Simulation summary

According to r2SCAN+SOC, BaPdP(112̄0) (space group P6₃/mmc) (8.3 Å film) has a surface energy γ of 0.89 J/m^2.
According to HSE12s, HfTi₂Si₂(100) (space group P4/mbm) (10.3 Å film) has a computed band gap Eg of 0.00 eV.
According to PBEsol+DMFT, substitutional boron on the oxygen site in Fe₃AuO (space group Cmcm) (1 in 6) has a largest persistent d-electron local moment in the paramagnet of 2.853 μB and a maximum equal-time d-shell moment of 2.982 μB.
According to r2SCAN meta-GGA, DyRh2Si2 (space group I4/mmm) has a formation energy of -1.18 eV per atom.
According to HSE06 hybrid DFT, substitutional antimony on the selenium site in ordered CdSe₀.₅Te₀.₅ (space group Pmc2₁) (1 in 8) has a computed gap between the highest occupied and lowest unoccupied levels of 0.531 eV, a total magnetic moment per cell of 1 μB and a largest on-site spin moment of 0.316 μB.
According to DFT (PBEsol), Ta6Mo (space group R-3) has an electronic DOS in a window of about ±0.2 eV centered on the Fermi energy of 1.102 states/eV per atom.
At the DFT-LDA level, substitutional silver on the iridium site (6-fold site) in Sc₄Ir₇Ge₆ (space group Im3̄m) (7.14% Ag) shows an electronic DOS in a window of about ±0.4 eV centered on the Fermi energy of 0.413 states/eV per atom.
According to PBEsol+DMFT, a slab model of the (110) surface of MnFeAl₂ (about 8 Å thick) has a largest persistent d-electron local moment in the paramagnet of 2.923 μB and a maximum equal-time d-shell moment of 3.194 μB.
At the HSE06 hybrid DFT level, Ir₂PdGa₃(110) (space group P4/mmm) (10.3 Å film) shows an electronic DOS in a window of about ±0.2 eV centered on the Fermi energy of 0.262 states/eV per atom.
At the DFT (PBEsol) level, CeAgPb(101̄0) (space group P6₃mc) (8.4 Å film) shows an E_vac − EF of 4.32 eV.
At the HSE06 hybrid DFT level, the (010) surface of Al2Te3 (space group Cc) (19.0 Å film) shows a computed band gap Eg of 1.75 eV. When bulk Al2Te3 (phase not stated) is measured, the band gap is 2.5 eV.
At the HSE06 hybrid DFT level, Ba₂NiCu(112̄0) (space group R3m) (4.3 Å film) shows a computed band gap Eg of 0.00 eV.
According to MACE-MPA-0 (machine-learned potential), substitutional chlorine on the selenium site (site 1 of 3) in ordered Cd₀.₅Hg₀.₅Se₀.₅Te₀.₅ (space group P3m1) (1 in 9) has a substitution energy of -0.43 eV.
According to DFT (PBEsol), the (101) surface of Rh5Ni4 (space group I4/mmm) (13.2 Å film) has an E_vac − EF of 5.01 eV.
According to r2SCAN meta-GGA, YFeB (space group P4/nmm) (remark: doubtful: it includes the strain energy of another functional's geometry) has a formation energy of -0.29 eV per atom.
At the HSE06 hybrid DFT level, orthorhombic calcium titanate (space group Pnma) shows a unit-cell edge length a of 5.438 Å, a b lattice parameter of 7.619 Å, a unit-cell parameter c of 5.362 Å, a mass density of 4.064 g/cm^3, a ⟨dNN⟩ of 2.030 Å and a mean Ca–neighbor distance (8 nearest neighbors) of 2.508 Å. Measurements on it find a = 3.81 Å (perovskite, idealised cubic cell, true symmetry lower, on the paper's own axes) and a density of 4.1 g/cm³ (293 K).